According to mBEEF, a neutral Mn self-interstitial in NaMnBi (#129) (24-atom supercell) (remark: doubtful: the moment doesn't fit the electron count, so bands are partly filled on this k-mesh) has a theoretical ε(lowest unoccupied) − ε(highest occupied) of 0.000 eV.

At the DFT-PBEsol level, HfTiMoNi (#99) (remark: without LO-TO splitting) shows an ω_max(Γ) of 277 cm-1.

At the PET-OMat-S (machine-learned potential) level, Ag substituting for Cu in Y2CuAl3 (#156) (1 in every 4 substituted) shows a ΔE_sub of -0.01 eV.

At the DFT-HSE06 level, Y substituting for Cr in C11b Cr2Al (1 in every 18 substituted) shows an electronic density of states near the Fermi level (within about 0.4 eV) of 0.458 states/eV per atom.

According to DFT (LDA), Bi substituting for Se (site 2 of 2) in Pb3SSeTe (#156) (1 in every 6 substituted) (remark: doubtful: it includes the strain energy of another functional's geometry) has a ΔE_sub of 1.88 eV.

At the DFT-r2SCAN level, a neutral Ga antisite on the Al site in Mg3GaAlN4 (#9) (36-atom supercell) shows an average nearest-neighbor outward relaxation at the defect site of 0.058 Å and a greatest distance moved by any host atom of 0.065 Å.

According to HISS, a neutral Ru antisite on the Pt site in Ru2PtAg (#8) (36-atom supercell) has an electronic density of states near the Fermi level (within about 0.4 eV) of 0.625 states/eV per atom.

At the DFT-r2SCAN level, a (0001)-oriented In2Te3 surface (#167) (d_slab = 10.0 Å) shows a valence band maximum below the vacuum level of 5.72 eV.